Compound & Case & Functional & Remark & Result \\
\hline
corundum (Al$_2$O$_3$) & substitutional Si on the Al site paired with substitutional Hf on the Al site (Si$_{Al}$–Hf$_{Al}$), in the q = -2 charge state & DFT-r2SCAN & such values missed their lab check, which had only other elements & mean initial-state Al 2p binding energy shift of 3 atoms at 3.2 Å from the defect centre, relative to the pristine crystal -0.87 eV; initial-state Al 2p core-level binding energy shift relative to the pristine crystal for an atom 3.7 Å from the defect center -1.34 eV; initial-state Al 2p core-level binding energy shift relative to the pristine crystal for an atom 5.9 Å from the defect center -1.03 eV \\
w-AlN & substitutional Zn on the Al site paired with substitutional Ge on the Al site (Zn$_{Al}$–Ge$_{Al}$), in the q = 0 charge state & DFT-r2SCAN & such values missed their lab check, which had only other elements & initial-state Al 2p core-level binding energy shift relative to the pristine crystal for an atom 2.7 Å from the defect center -0.04 eV; mean initial-state Al 2p binding energy shift of 2 atoms at 3.4 Å from the defect centre, relative to the pristine crystal -0.21 eV; mean initial-state Al 2p binding energy shift of 4 atoms at 4.1 Å from the defect centre, relative to the pristine crystal -0.25 eV; initial-state Al 2p core-level binding energy shift relative to the pristine crystal for an atom 4.6 Å from the defect center -0.24 eV \\